Within transition-state theory on rev-vdW-DF2//r2SCAN+rVV10, the reaction O-InMe2* + N2O → O-InMe(OMe)* + N2 (oxidant's insertion; following O-H* + InMe3 → O-InMe2* + CH4; the grafted In is bonded to one O and one OH of the surface) on hydroxylated bixbyite In₂O₃(111) facet with bridging OH groups at a density of 3.4 per square nanometre (cell area 1.78 nm²) (remark: not checked against measurements) is found to have a log10 of the rate constant of crossing the barrier in s⁻¹ (from the adsorbed state, 300 °C) of -2.5 and a log10 of the rate constant of crossing the barrier in s⁻¹ (from the adsorbed state, 400 °C) of -0.2.

Within transition-state theory on r2SCAN+rVV10, an isolated W adatom on Cu(100) with 25% Mg in the top layer (remark: not checked against measurements; a lower route may have been missed; the adatom is metastable, as it's lower once it enters or rearranges the surface; functionals disagree on its spin; the added element's arrangement is assumed; the prefactor is assumed, and may be tenfold off) is found to have a rate per path of exchange with a surface atom (25 °C) of 920 s⁻¹, a rate per path of exchange with a surface atom (100 °C) of 75000 s⁻¹, a rate per path of exchange with a surface atom (250 °C) of 1.1e+07 s⁻¹ and a rate per path of exchange with a surface atom (400 °C) of 1.8e+08 s⁻¹.

Within PBEsol on HSE06 geometries, an O vacancy (charge 0; 2.2 Å into the amorphous InGaZn4O7 from the interface; nearest its centre are Zn at 1.7 Å, Zn at 1.8 Å and Zn at 1.8 Å) in a stack of amorphous Al₂O₃ film on amorphous InGaZn₄O₇ (remark: atoms' shifts narrowly missed their lab check; one small model of the interface) is found to have an initial-state O 1s binding-energy shift caused by the defect (one atom 3.5 Å from the defect's centre) of 0.01 eV, an initial-state Al 2p binding-energy shift caused by the defect (one atom 3.6 Å from the defect's centre) of 0.03 eV and an initial-state Zn 2p binding-energy shift caused by the defect (one atom 3.6 Å from the defect's centre) of -0.02 eV.

the C_O-H complex near the amorphous Al₂O₃/bixbyite In₂O₃(001) interface (in bixbyite In₂O₃, 2.5 Å from interface 1) was studied in r2SCAN (remark: one site in one model; one charge is only metastable; includes a wider rearrangement of the stack; the same calculation in HSE06 missed its lab check), where its transition level above valence band of bixbyite In2O3 (+1/0) equals 1.87 eV.

Within r2SCAN, a Zn atom (bonded to 4 O; 3.65 Å from the defect) at interstitial H (charge +1; as a hydroxyl; nearest metals Ga at 2.4 Å, Ga at 2.5 Å, Zn at 2.6 Å, Zn at 2.7 Å and Ga at 2.9 Å) in amorphous multicomponent oxide with In, Ga and Zn cations in a mole ratio of 1:3:6 (remark: not checked against measurements; a learned potential made the glass; without the cell's charged background, about 0.2 eV higher per unit of positive charge; with the core hole its sign may differ) is found to have an initial-state Zn 1s binding-energy shift (relative to its element's mean in the defect-free film) of 0.19 eV and an initial-state Zn 1s binding-energy shift (relative to the same atom without the defect) of 0.03 eV.

Mo(acac)3* → Mo(CH₃C(O)CC(CH₃)O)(acac)2* + H* on O-modified Mo(110) (O coverage 9.1 nm⁻²) (1.75 nm² cell, acac: acetylacetonate) was studied in harmonic transition-state theory on r2SCAN+rVV10//rev-vdW-DF2 (remark: the same calculation in rev-vdW-DF2 missed its lab check on clean surfaces' barriers; the barrier may be too high, as the path starts above the reactants' lowest state; may be too fast, as any rise to the separated fragments isn't counted), where its log10 of the forward rate constant in s⁻¹ (200 °C) equals 4.6, its log10 of the forward rate constant in s⁻¹ (300 °C) equals 6.1, its log10 of the forward rate constant in s⁻¹ (400 °C) equals 7.2 and its log10 of the reaction probability per collision from the gas (300 °C, if the layer doesn't block it) equals 0.0.

The Ag–Na complex (AgCd–NaCd) in sphalerite-type CdTe (charge 0, Cs symmetry, local vibrational mode: the highest of 4 found about its light atoms) was studied in r2SCAN (remark: may lie within the host's longitudinal optical band), where its share of the mode's kinetic energy (on the defect's Na) equals 0.31, its share of the mode's kinetic energy (on a Cd 3.35 Å from the defect's Na, the higher in share of 2 such) equals 0.15, its share of the mode's kinetic energy (on a Cd 3.35 Å from the defect's Na, the lower in share of 2 such) equals 0.14, its share of the mode's kinetic energy (on a Te 3.12 Å from the defect's Na, the higher in share of 2 such) equals 0.08, its share of the mode's kinetic energy (on a Te 3.12 Å from the defect's Na, the lower in share of 2 such) equals 0.07 and its share of the mode's kinetic energy (on a nearby Te) equals 0.06.

The La–Ta complex (LaHf–TaHf) in baddeleyite-type HfO₂ (most favourable atomic arrangement for each defect charge) was studied in r2SCAN (remark: the supercell may bias an open shell's anisotropy; not checked against measurements), where its lowest principal value of the elastic dipole (positive if it expands the crystal) (charge +1, Fermi level at the valence band top) equals 6.8 eV, its middle principal value of the elastic dipole (positive if it expands the crystal) (charge +1, Fermi level at the valence band top) equals 15.4 eV and its highest principal value of the elastic dipole (positive if it expands the crystal) (charge +1, Fermi level at the valence band top) equals 22.8 eV.

Within HSE06, vanadium replacing Zn in ordered Mg₀.₂₅Zn₀.₇₅Se [P-43m, no. 215] (ordered alloy) is found to have a distance from the V atom to its nearest neighbour, Se (charge +1) of 2.44 Å, a displacement of the V atom from the lattice site (charge +1) of 0.01 Å, a distance from the V atom to its nearest neighbour, Se (charge 0) of 2.53 Å and a displacement of the V atom from the lattice site (charge 0) of 0.13 Å.

Pd on Zr's site in monoclinic ZrO2 [P21/c] (charge -1, spin 1/2, about C1 symmetry, nucleus: Pd with 6 O at 1.97 to 2.25 Å, part of the defect and with the most spin) was studied in HSE06 (remark: transition-metal guests' couplings missed their lab check; the orbital term is left out, and may be large), where its axial ¹⁰⁵Pd hyperfine coupling b (A∥ = a + 2b) equals -37.8 MHz.

Within r2SCAN+rVV10, the (100) surface of α-PbO2-type (Pbcn) GeO2 (in H2O at Δμ = -1.0 eV (reference: free H2O molecule at 0 K), lowest-γ termination found) (remark: this method missed its lab check) is found to have a surface energy of 1.20 J/m².

Within HSE06 + one-dimensional multiphonon theory, Tc replacing Si (TcSi) in β-Si₃N₄ [P6₃/m, no. 176] (net magnetization 0 μB (q = -1), 1 μB (q = -2)) (remark: the carrier changes its orbital on the way; from an extrapolated curve; such values missed their lab check badly, and real capture can be far faster) is found to have a direct multiphonon capture cross-section at 300 K (electron capture at charge -1) of 1.1e-17 cm², a direct multiphonon capture cross-section at 150 K (electron capture at charge -1) of 1.5e-18 cm², a direct multiphonon capture cross-section at 450 K (electron capture at charge -1) of 2.5e-17 cm², a direct multiphonon capture coefficient at 300 K (electron capture at charge -1) of 1.5e-10 cm³/s and an activation energy of the capture cross-section near 300 K (electron capture at charge -1) of 0.06 eV.

polar o-Hf₀.₅Zr₀.₅O₂ with 12.5% of the cations replaced by Sc and 3.12% of the O sites left vacant as compensation (biaxially strained (0%) (111) film, single Hf₁₄Zr₁₄Sc₄O₆₂ SQS, coherent polarization reversal by exchange of the polar and nonpolar spacer layers) was studied in LDA (remark: not checked against measurements), where its switching barrier equals 38.6 meV per formula unit, its energy of the reversed state relative to the start, with the dopants left in place equals 33.9 meV per formula unit and its spontaneous polarization (half the charge switched along c) equals 40.5 μC/cm².

The 11 O atoms (those within 4 Å of the defect) at an O vacancy (charge 0; the missing O was bonded to 1 Ga and 3 Zn; nearest metals Zn at 1.2 Å, Ga at 1.4 Å, Zn at 3.0 Å, Zn at 3.2 Å and Ga at 3.2 Å) in amorphous multicomponent oxide with In, Ga and Zn cations in a mole ratio of 1:3:2 was studied in r2SCAN (remark: not checked against measurements; a learned potential made the glass; includes a lasting rearrangement of the glass), where its mean initial-state O 1s binding-energy shift (relative to the same atoms without the defect) equals -0.05 eV.

a near-interface Ga vacancy, SiO₂ on (1-100) GaN (GaN side of interface 2, d = 0.6 Å, NN = 3 N + 1 O) was studied in HSE06 (remark: one site in one model; includes a wider rearrangement of the stack; the carrier is trapped on other atoms nearby; not converged with the cell's size; this method missed its lab check), where its effective correlation energy U (charge +2) equals -0.46 eV, its effective correlation energy U (charge +1) equals 1.86 eV and its effective correlation energy U (charge 0) equals 0.87 eV.

Within r2SCAN+rVV10, an isolated slab with 8 metal-atom layers built from bulk P21/c Hf₀.₅Zr₀.₅O₂ in the (011) orientation (3 HCl adsorbed on each side of the slab per 38 Å² cell, alternating Hf and Zr cation planes) (remark: not checked against measurements; some molecules are loosely bound and turn easily; sensitive to the arrangement of H) is found to have a mean cation Bader charge in cation layer 7 (counted from the face with the higher vacuum level) of 2.64 e and a mean cation Bader charge in cation layer 8 (counted from the face with the higher vacuum level) of 2.62 e.